Calculated properties

NbMoReS₆, 2D slab by hybrid DFT (HSE06) => ionization energy 6.1 eV